First-principles data

In experiments on Fe5Ge3 (B8_2, P63/mmc), the ordered moment is 1.3 μB (for Fe, 0 K, 2a site). Within HSE06, Fe5Ge3 in P63/mcm is found to have a density of states within about 0.4 eV of the Fermi energy of 0.378 states/eV per atom, a spin polarization around the Fermi energy of -32.19 % and a largest local spin magnetic moment μ_spin of 3.192 μ_B. Within PBEsol, Mn2IrRh2PtAlGa in I212121 is found to have an atomic volume of 13.6 A^3/atom. Within HSE06, Ca4Cu in P-421c is found to have a K0 of 21 GPa. Within GAM, the (110) surface of TaSe4 in P4/mcc (thickness t = 12.5 Å) is found to have a density of states within about 0.2 eV of the Fermi energy of 0.238 states/eV per atom. Within r²SCAN, substitutional As on the Te site (As_Te) (site 2 of 4) in Tl2SnTe5 in Fmmm (1 of 20 replaced) is found to have a theoretical HOMO-LUMO energy gap ΔEHL of 0.000 eV. Within r²SCAN, AgTeCl5F in I4mm is found to have a ΔHf of -0.78 eV atom⁻¹. Within MS-B86bl, a (110) film of MgY2Ag (about 10 Å thick, with Au for the outermost Ag) is found to have a density of states within about 0.2 eV of the Fermi energy of 0.961 states/eV per atom. Ba3ReO6 in I4/m was studied in r²SCAN, where its ΔHf equals -2.60 eV atom⁻¹. Within r2SCAN+rVV10, Zn substituting for Ga (site 2 of 2) in InGaBAs3 in P1 (1 in 4) is found to have a theoretical HOMO-LUMO energy gap ΔEHL of 0.000 eV. Cu substituting for Zn in Pd3ZnO6 in Cmmm (1 in 4) was studied in r²SCAN, where its a equals 7.126 angstrom, its lattice parameter b equals 9.901 angstrom, its lattice parameter c equals 3.106 angstrom, its average bond length at the dopant site (8 nearest neighbors) equals 2.272 angstrom and its ΔV/V (per-atom volumes) equals -0.093 %. Within BLYP, In substituting for Pb (next to 4 S and 2 Se) in PbSnSSe in P2/m (1 in 8) is found to have a theoretical HOMO-LUMO energy gap ΔEHL of 0.000 eV. Within PET-MAD-S 1.6 (machine-learned potential), the (110) surface of LaAuSn in F-43m (thickness t = 12.2 Å) is found to have a γ_surf of 1.05 J m-2. Within DD-r2SCANH, CsRhSe2 in R3m is found to have a theoretical largest Eg near the Fermi energy of 1.657 eV and a theoretical HOMO-LUMO energy gap ΔEHL of 1.657 eV. Within r²SCAN, Si substituting for P in BeGePAs in I212121 (1 in 16) is found to have a theoretical largest Eg near the Fermi energy of 0.794 eV and a theoretical HOMO-LUMO energy gap ΔEHL of 0.000 eV. A (001) thin film of NaP (ca. 10 Å thick, outermost sodium exchanged for lithium) was studied in vdW-DF, where its ionization potential equals 3.58 eV. Within HSE06, the (010) surface of Sc2S3 in C2/c (thickness t = 21.7 Å) is found to have an electron affinity χ of 4.12 eV. A neutral Mg vacancy (V_Mg) (site 4 of 4) in Mg7In4Sn in P-3m1 (48-atom supercell, elemental reference states) was studied in PBEsol (remark: doubtful), where its formation energy equals 0.95 eV. Within PBEsol, substitutional vanadium on the Cr site in W3Cr in Fm-3m (1 of 8 replaced) is found to have a density of states within about 0.4 eV of the Fermi energy of 0.575 states/eV per atom. Within r²SCAN, the (100) surface of TiCo5 in Cmmm (5.2 Å film) (remark: doubtful) is found to have a density of states within about 0.2 eV of the Fermi energy of 0.822 states/eV per atom, a spin polarization around the Fermi energy of -37.83 % and a largest local spin magnetic moment μ_spin of 1.961 μ_B. Substitutional Mo on the vanadium site (Mo_V) (site 1 of 2) in TiTaV2O6 in R3 (1 of 8 replaced) was studied in rMS-RPBEl, where its spin polarization around the Fermi energy equals -15.75 %, its net magnetic moment of the simulation cell (spin only) equals 19 μ_B and its largest local spin magnetic moment μ_spin equals 2.408 μ_B. Within HSE06, the (010) surface of ordered Hf0.5Zr0.5Ge in Pmc21 (thickness t = 10.7 Å) is found to have an electron work function of 3.81 eV. A neutral interstitial H atom (H_i) in SrPdP in P-6m2 (24-atom simulation cell) was studied in r²SCAN, where its max. displacement of host atoms equals 0.088 angstrom. Within HSE06, the (11-20) surface of Co2PdNi in P-6m2 (thickness t = 3.8 Å) is found to have a magnetic moment of 1.40 μB per atom. Within r²SCAN, a neutral Cl vacancy in Ba3In2O5Cl2 in I4/mmm (24-atom cell) (remark: doubtful) is found to have a net magnetic moment of the simulation cell (spin only) of 0.375 μ_B and a largest local spin magnetic moment μ_spin of 0.015 μ_B.